DFT results

Al(C2H5)2(acac) adsorbed on Al/Cu-terminated θ-CuAl2(101), acac: acetylacetonate | detailed balance with unit sticking on r2SCAN+rVV10//rev-vdW-DF2 (remark: the same calculation in rev-vdW-DF2 missed its lab check on binding energies) | log10 of the thermal desorption rate constant k_des in s⁻¹ at 200 °C 5.9 | log10 of the thermal desorption rate constant k_des in s⁻¹ at 300 °C 8.4 | log10 of the thermal desorption rate constant k_des in s⁻¹ at 400 °C 10.2
adsorbed CH3CHCH2 on Si/Ti-terminated Ti5Si3(0001) | detailed balance with unit sticking on r2SCAN+rVV10//rev-vdW-DF2 (remark: the same calculation in rev-vdW-DF2 missed its lab check on binding energies; run without spin, with rev-vdW-DF2's change with spin added; the program warned about an electronic state) | log10 of the thermal desorption rate constant k_des in s⁻¹ at 200 °C -3.6 | log10 of the thermal desorption rate constant k_des in s⁻¹ at 300 °C 0.1 | log10 of the thermal desorption rate constant k_des in s⁻¹ at 400 °C 2.6
CH3CH(CH3)CH3 adsorbed on Al/Cu-terminated η2-CuAl(001) (axes b < c < a) | detailed balance with unit sticking on rev-vdW-DF2 (remark: this method missed its lab check on binding energies) | log10 of the thermal desorption rate constant k_des in s⁻¹ at 200 °C 11.4 | log10 of the thermal desorption rate constant k_des in s⁻¹ at 300 °C 12.0 | log10 of the thermal desorption rate constant k_des in s⁻¹ at 400 °C 12.3
AlClI2 adsorbed on the Al-terminated NiAl(100) surface | detailed balance with unit sticking on r2SCAN+rVV10//rev-vdW-DF2 (remark: the same calculation in rev-vdW-DF2 missed its lab check on binding energies; some starts fell apart, so it may be short-lived) | log10 of the thermal desorption rate constant k_des in s⁻¹ at 200 °C -16.1 | log10 of the thermal desorption rate constant k_des in s⁻¹ at 300 °C -10.4 | log10 of the thermal desorption rate constant k_des in s⁻¹ at 400 °C -6.4
Hacac adsorbed on Ni/Si-terminated NiSi(010) (axes b < a < c), Hacac: acetylacetone (enol) | detailed balance with unit sticking on r2SCAN+rVV10//rev-vdW-DF2 (remark: the same calculation in rev-vdW-DF2 missed its lab check on binding energies) | log10 of the thermal desorption rate constant k_des in s⁻¹ at 200 °C -9.4 | log10 of the thermal desorption rate constant k_des in s⁻¹ at 300 °C -4.3 | log10 of the thermal desorption rate constant k_des in s⁻¹ at 400 °C -0.7
ZrCp2Cl2 adsorbed on Al-terminated D023-ZrAl3(110) | detailed balance with unit sticking on optB88-vdW//rev-vdW-DF2 (remark: the same calculation in rev-vdW-DF2 missed its lab check on binding energies) | log10 of the thermal desorption rate constant k_des in s⁻¹ at 200 °C 6.3 | log10 of the thermal desorption rate constant k_des in s⁻¹ at 300 °C 8.2 | log10 of the thermal desorption rate constant k_des in s⁻¹ at 400 °C 9.5
Co(acac)3/Co(0001), acac: acetylacetonate | detailed balance with unit sticking on r2SCAN+rVV10//rev-vdW-DF2 (remark: the same calculation in rev-vdW-DF2 missed its lab check on binding energies; its magnetic state may differ from rev-vdW-DF2's) | log10 of the thermal desorption rate constant k_des in s⁻¹ at 200 °C -15.9 | log10 of the thermal desorption rate constant k_des in s⁻¹ at 300 °C -9.4 | log10 of the thermal desorption rate constant k_des in s⁻¹ at 400 °C -4.8
cyclo[CH2CH2CH2CH2CH2] adsorbate on the Si/Ti-terminated (131) surface of C54-phase TiSi2 (axis setting a < b < c) | detailed balance with unit sticking on r2SCAN+rVV10//rev-vdW-DF2 (remark: the same calculation in rev-vdW-DF2 missed its lab check on binding energies) | log10 of the thermal desorption rate constant k_des in s⁻¹ at 200 °C 8.3 | log10 of the thermal desorption rate constant k_des in s⁻¹ at 300 °C 9.7 | log10 of the thermal desorption rate constant k_des in s⁻¹ at 400 °C 10.7
Al(CH3CH(CH2)CH3)Cl2* on Al/Ru-terminated RuAl(110) | detailed balance with unit sticking on optB88-vdW//rev-vdW-DF2 (remark: the same calculation in rev-vdW-DF2 missed its lab check on binding energies) | log10 of the thermal desorption rate constant k_des in s⁻¹ at 200 °C -8.6 | log10 of the thermal desorption rate constant k_des in s⁻¹ at 300 °C -3.9 | log10 of the thermal desorption rate constant k_des in s⁻¹ at 400 °C -0.6
CH3CH(CH3)NH2 adsorbed on the Al-terminated Ni2Al3(10-11) surface | detailed balance with unit sticking on rev-vdW-DF2 (remark: this method missed its lab check on binding energies) | log10 of the thermal desorption rate constant k_des in s⁻¹ at 200 °C 3.4 | log10 of the thermal desorption rate constant k_des in s⁻¹ at 300 °C 5.7 | log10 of the thermal desorption rate constant k_des in s⁻¹ at 400 °C 7.3